Computed values

r²SCAN run on ordered W0.5Mo0.5 (P4/nmm, tetragonal), (100) facet, 4.4 Å thick layer finished: mean nearest-neighbour (NN) spacing = 2.573 Å, slab thickness between the outermost nuclei = 2.049 Å, smallest interatomic separation = 2.568 Å
r²SCAN run on K2Pd2CoS4 (Fmmm, orthorhombic), (110) facet, 7.9 Å thick layer finished: mean nearest-neighbour (NN) spacing = 2.474 Å, slab thickness between the outermost nuclei = 6.729 Å, smallest interatomic separation = 2.187 Å
HSE06 run on CdHg2Zn2Te5 (R3m, rhombohedral), (010) facet, 8.9 Å thick layer finished: mean nearest-neighbour (NN) spacing = 2.689 Å, slab thickness between the outermost nuclei = 7.559 Å, smallest interatomic separation = 2.605 Å
r²SCAN run on ScZrZn2 (Cmcm, orthorhombic), (010) facet, 4.7 Å thick layer finished: mean nearest-neighbour (NN) spacing = 2.733 Å, slab thickness between the outermost nuclei = 3.110 Å, smallest interatomic separation = 2.588 Å
PBEsol run on Pd3NiCu2 (P4/mmm, tetragonal), (110) facet, 6.2 Å thick layer finished: mean nearest-neighbour (NN) spacing = 2.524 Å, slab thickness between the outermost nuclei = 4.119 Å, smallest interatomic separation = 2.491 Å
r²SCAN run on CoAgAl (I4mm, tetragonal), (110) facet, 8.2 Å thick layer finished: mean nearest-neighbour (NN) spacing = 2.450 Å, slab thickness between the outermost nuclei = 6.270 Å, smallest interatomic separation = 2.288 Å
PBEsol run on RhCo2 (P4/nmm, tetragonal), (100) facet, 6.5 Å thick layer finished: mean nearest-neighbour (NN) spacing = 2.399 Å, slab thickness between the outermost nuclei = 5.097 Å, smallest interatomic separation = 2.329 Å
PBEsol run on Ta5W4Zn, (101)-oriented film, ~13 Å slab cut parallel to {510} of the cubic parent structure, with V occupying the outermost Ta sites finished: mean nearest-neighbour (NN) spacing = 2.692 Å, z_max − z_min of the atomic positions = 11.81 Å, shortest interatomic distance between a substituted site and the remainder of the film = 2.519 Å
PBEsol run on Ti4SiBi2, (101)-oriented film, thickness: approx. 9 Å, indexing: ordered cell, substitution: Zr for outermost Ti finished: mean nearest-neighbour (NN) spacing = 2.614 Å, z_max − z_min of the atomic positions = 7.879 Å, shortest interatomic distance between a substituted site and the remainder of the film = 2.586 Å
PBEsol run on MgNi2In, (10-10)-oriented film, thickness: approx. 11 Å, indexing: ordered cell, substitution: Al for outermost In finished: mean nearest-neighbour (NN) spacing = 2.442 Å, z_max − z_min of the atomic positions = 9.430 Å, shortest interatomic distance between a substituted site and the remainder of the film = 2.392 Å
r²SCAN run on PdCu2Sn2 (P-6m2, hexagonal), (11-20) facet, 6.6 Å thick layer finished: mean nearest-neighbour (NN) spacing = 2.604 Å, slab thickness between the outermost nuclei = 5.172 Å, smallest interatomic separation = 2.541 Å
r²SCAN run on ScPd2Ga (P63/mmc), (10-10) surface, 3.7 Å film finished: mean nearest-neighbour (NN) spacing = 2.527 Å, slab thickness between the outermost nuclei = 2.516 Å, smallest interatomic separation = 2.509 Å
r²SCAN run on Ti2AlO5 (Cmcm), (001) surface, 9.7 Å film finished: mean nearest-neighbour (NN) spacing = 1.844 Å, slab thickness between the outermost nuclei = 7.634 Å, smallest interatomic separation = 1.717 Å
r²SCAN run on calcium wolframate (I41/a, tetragonal), (101) facet, 14.2 Å thick layer finished: mean nearest-neighbour (NN) spacing = 1.892 Å, slab thickness between the outermost nuclei = 13.38 Å, smallest interatomic separation = 1.774 Å
r²SCAN run on HfCuZn (P-6m2, hexagonal), (11-20) facet, 12.8 Å thick layer finished: mean nearest-neighbour (NN) spacing = 2.568 Å, slab thickness between the outermost nuclei = 11.00 Å, smallest interatomic separation = 2.410 Å
r²SCAN run on ZrBi (P4/nmm, tetragonal), (101) facet, 13.4 Å thick layer finished: mean nearest-neighbour (NN) spacing = 2.928 Å, slab thickness between the outermost nuclei = 11.71 Å, smallest interatomic separation = 2.756 Å
r2SCAN+D3(BJ) run on PdBr3 (C2/m, monoclinic), isolated sheet, 2L finished: mean nearest-neighbour (NN) spacing = 2.513 Å, z_max − z_min of the atomic positions = 8.612 Å, average interlayer spacing = 5.709 Å
PBEsol run on CeAl2Ge2 (P-3m1, trigonal), (11-20) facet, 6.4 Å thick layer finished: mean nearest-neighbour (NN) spacing = 2.619 Å, slab thickness between the outermost nuclei = 4.542 Å, smallest interatomic separation = 2.513 Å
r²SCAN run on Rb2ZrCl2I4 (C2/m, monoclinic), (001) facet, 19.2 Å thick layer finished: mean nearest-neighbour (NN) spacing = 2.890 Å, slab thickness between the outermost nuclei = 16.61 Å, smallest interatomic separation = 2.420 Å
r²SCAN run on BaCaCdAsBi (Cmc21, orthorhombic), (110) facet, 8.9 Å thick layer finished: mean nearest-neighbour (NN) spacing = 2.904 Å, slab thickness between the outermost nuclei = 8.133 Å, smallest interatomic separation = 2.703 Å
r²SCAN run on AuAlS2 (P42/m, tetragonal), (101) facet, 4.2 Å thick layer finished: mean nearest-neighbour (NN) spacing = 2.203 Å, slab thickness between the outermost nuclei = 3.374 Å, smallest interatomic separation = 2.110 Å
r²SCAN run on Mg3Sc4Rh (P4/mmm, tetragonal), (110) facet, 9.2 Å thick layer finished: mean nearest-neighbour (NN) spacing = 2.934 Å, slab thickness between the outermost nuclei = 6.973 Å, smallest interatomic separation = 2.576 Å
HSE06 run on lanthanum pyrosilicate (C2/m, monoclinic), (110) facet, 5.7 Å thick layer finished: mean nearest-neighbour (NN) spacing = 1.755 Å, slab thickness between the outermost nuclei = 4.164 Å, smallest interatomic separation = 1.621 Å
HSE06 run on Cd3ZnS2Te2 (P3m1, trigonal), (11-20) facet, 6.4 Å thick layer finished: mean nearest-neighbour (NN) spacing = 2.494 Å, slab thickness between the outermost nuclei = 5.094 Å, smallest interatomic separation = 2.257 Å